| Crystal | System | Method | Bader effective charge of copper in the ground state [e] | Final-state Bader charge of Cu, including the core-hole charge [e] |
|---|---|---|---|---|
| clean Cu(111) | surface Cu atom (bonded to 9 Cu, and to O of the adsorbate; 0.1 Å above the adsorbate-free surface's top heavy atom) beside intact adsorbed acetic acid, areal coverage of 1.14 per square nanometer | r2SCAN on r2SCAN+rVV10 geometries | 0.18 | 0.68 |